{"formula": "4H-SiC", "sg": "P63mc, #186", "case": "complex of a P dopant on a Si site and a S dopant on a C site, 4H polytype, charge +1, on the Si site with 4 C at 1.88 to 1.89 Å and the C site with 4 Si at 1.88 to 1.90 Å, atom: C with 1 P at 1.81 Å and 3 Si at 1.89 to 1.91 Å, 1.8 Å from the defect", "xc": "HSE06 ΔSCF on r2SCAN geometries", "remark": "such values missed their lab check", "carbon 1s core-electron binding energy minus its value at the same site in the defect-free lattice [eV]": 0.83, "C 1s core-level shift with respect to the site-averaged pristine bulk value [eV]": 0.80}
{"formula": "bare β-Si3N4(0001)", "case": "C atom (bonded to 2 F and C) of intact adsorbed hexafluorobutadiene, coverage 0.67 per nm²", "xc": "r2SCAN ΔSCF on r2SCAN+rVV10 geometries", "remark": "not checked against measurements; the surface is metastable, as it has a lower form; at best metastable, as a reacted form is lower; less sure, as electrons probably drifted into a level that the hole pulls down", "C 1s binding energy shift relative to C bonded to 2 F and C in gas-phase C4F6 [eV]": 0.38, "relaxation contribution to the C 1s chemical shift, referenced to carbon bonded to 2 F and one C in the free C4F6 molecule [eV]": -1.12}
{"formula": "α-cristobalite SiO2(101) with 4.9 single silanols per nm²", "case": "C atom (in a molecule with no bond to the surface; bonded to 2 H, N and C; one of 2 alike) of intact adsorbed tetramethylethylenediamine, coverage 0.61 per nm²", "xc": "r2SCAN ΔSCF on r2SCAN+rVV10 geometries", "remark": "not checked against measurements", "core-level C 1s binding-energy shift (relative to C bonded to 2 H, N and C in gaseous tmeda) [eV]": 1.02, "initial-state part of the C 1s shift (relative to C bonded to 2 H, N and C in gaseous tmeda) [eV]": 1.61, "final-state (screening) part of the C 1s shift (relative to C bonded to 2 H, N and C in gaseous tmeda) [eV]": -0.59}
{"formula": "clean surface of Al2O3 in the amorphous phase", "case": "C atom (bonded to 2 H, C and Zn, and to Al of the surface) of intact adsorbed ZnEt2, coverage 0.90 per nm²", "xc": "PBEsol ΔSCF on r2SCAN+rVV10 geometries", "remark": "not checked against measurements; one small patch, and a learned potential made the glass; at best metastable, as a reacted form is lower; a bond of the surface opens", "ΔEB(C 1s) vs. C bonded to 2 H, C and Zn in the free ZnEt2 molecule [eV]": 0.23}
{"formula": "clean (010) surface of β-Ga2O3", "case": "C atom (bonded to 3 H and N; 2.6 Å above the adsorbate-free surface's top heavy atom; one of 5 alike) of intact adsorbed HfCp(NMe2)3, coverage 0.73 per nm²", "xc": "HSE06 ΔSCF on r2SCAN+rVV10 geometries", "remark": "not checked against measurements; the surface is metastable, as it has a lower form; partly dissociated, with a bond stretched by over 18%; a bond of the surface opens", "ΔBE(C 1s) vs. C bonded to 3 H and 1 N in HfCp(NMe2)3(g) [eV]": 0.64}
{"formula": "C", "sg": "Fd-3m", "case": "S on C's site next to S on C's site, charge -2, atom: C with 2 C at 1.44 to 1.47 Å and 2 S at 1.67 to 1.94 Å, 1.5 Å from the defect", "xc": "HSE06 ΔSCF on r2SCAN geometries", "remark": "such values missed their lab check; one k-point can split like atoms by about 0.3 eV", "C 1s core-electron binding energy shift (ΔCEBE) relative to the pristine lattice [eV]": -4.57}
{"formula": "bare (100) face of TiN", "case": "C atom (bonded to 2 H, and to N and Ti of the surface) of intact adsorbed CH2, coverage 0.86 per nm²", "xc": "PBEsol ΔSCF on r2SCAN+rVV10 geometries", "remark": "not checked against measurements", "XPS chemical shift of C 1s vs. C bonded to 4 H in CH4(g) (adsorbate-free surface work function added) [eV]": -3.12}
{"formula": "amorphous HfO2 surface with OH at an areal density of 6.7 nm⁻²", "case": "C atom (bonded to H and 2 C; one of 5 alike) of intact adsorbed benzaldehyde, coverage 0.84 per nm²", "xc": "HSE06 ΔSCF on r2SCAN+rVV10 geometries", "remark": "not checked against measurements; one small patch, and a learned potential made the glass; less sure, as electrons probably drifted into a level that the hole pulls down", "core-level C 1s binding-energy shift (relative to C bonded to H and 2 C in gaseous benzaldehyde, a mean over 5 such atoms) [eV]": -0.67}
{"formula": "clean Mo(110) surface", "case": "C atom (bonded to H and 2 C, and to 2 Mo of the surface; one of 2 alike) of intact adsorbed Ru(acac)3, coverage 0.65 per nm²", "xc": "PBEsol ΔSCF on r2SCAN+rVV10 geometries", "remark": "not checked against measurements; partly dissociated, with a bond stretched by over 18%; at best metastable, as a reacted form is lower", "XPS chemical shift of C 1s vs. C bonded to 4 H in CH4(g) (adsorbate-free surface work function added) [eV]": -1.60}
{"formula": "bare amorphous InGaZnO4", "case": "C atom (bonded to H and 2 C; one of 3 alike) of intact adsorbed pyridine, coverage 0.86 per nm²", "xc": "HSE06 ΔSCF on r2SCAN+rVV10 geometries", "remark": "not checked against measurements; one small patch, and a learned potential made the glass", "ΔEB(C 1s) vs. C bonded to H and 2 C in pyridine gas, averaged over 3 such atoms [eV]": 0.71}
{"formula": "hydroxylated anatase TiO2(001), with 4.7 terminal OH per nm²", "case": "C atom (in C3H9O3Ti; bonded to 3 H and O; one of 3 alike) of the adsorbed product of the step O-H* + Ti(OMe)4 → O-Ti(OMe)3* + MeOH, coverage 0.78 per nm²", "xc": "PBEsol ΔSCF on r2SCAN+rVV10 geometries", "remark": "not checked against measurements; the real surface's full reconstruction is left out; the product may have lower forms", "core-level C 1s binding-energy shift (relative to C bonded to 3 H and O in gaseous Ti(OMe)4) [eV]": -0.28}
{"formula": "clean Rh(111) surface", "case": "C atom (bonded to H and 2 C, and to Rh of the surface; one of 4 alike) of intact adsorbed RuCp2, coverage 1.01 per nm²", "xc": "r2SCAN ΔSCF on r2SCAN+rVV10 geometries", "remark": "not checked against measurements; partly dissociated, with a bond stretched by over 18%; at best metastable, as a reacted form is lower", "vacuum-referenced C 1s binding-energy shift (work function of the adsorbate-free surface added) vs. C bonded to H, 2 C and Ru in gas-phase bis(cyclopentadienyl)ruthenium [eV]": -1.27, "initial-state part of the C 1s shift (relative to C bonded to H, 2 C and Ru in gaseous RuCp2, after adding the adsorbate-free surface's work function) [eV]": 1.30, "final-state (screening) part of the C 1s shift (relative to C bonded to H, 2 C and Ru in gaseous RuCp2, after adding the adsorbate-free surface's work function) [eV]": -2.57}